Calculated properties

We ran r²SCAN on AcLiSbH in #156 and found that its hole mass (in the ab plane) is 1.0 m_e and its hole mass (along c) is 3.5 m_e.